DFT results

Ag (Fm-3m), cleavage through a sheet of Cu on Ag sites in the (111) plane, 3.42 Cu per nm² or 1 per 4 primitive cells of the plane, neutral cell, cut between atomic planes 2.37 Å apart by r2SCAN+rVV10 on r2SCAN geometries (remark: the same calculation in r2SCAN missed its lab check) -> change in the relaxed work of separation per Cu atom (its segregation energy from the crystal to the new surface, negative if it embrittles) 0.14 eV, relative change in the relaxed work of separation (from the pure crystal's) 3.3 %
hydrogen-passivated silicon (110) surface outside the reaction site, reaction H2O(g) → OH* + H* (dissociative adsorption) at two bonded surface atoms (bare Si and bare Si), slab model with a 1.25 nm² lateral cell by rev-vdW-DF2//r2SCAN+rVV10 (remark: not checked against measurements) -> adsorption energy before reaction (negative if bound) -0.84 eV, reaction energy (from the separated reactants to the product) -2.63 eV
the reaction HI* → H* + I* on Ru/Si-terminated CsCl-type RuSi(110) by optB88-vdW//rev-vdW-DF2 (remark: not checked against measurements) -> reaction energy (each species adsorbed separately) -1.24 eV
Si atom dissolved interstitially in amorphous Cu50Ta50, inserted into the largest voids, then relaxed, average over sites by PBEsol on r2SCAN geometries (remark: the same calculation in r2SCAN missed its lab check; a learned potential made the glass; other atoms move most in some hops; single hops understate the barrier to diffusion) -> barrier of the easiest single hop 0.81 eV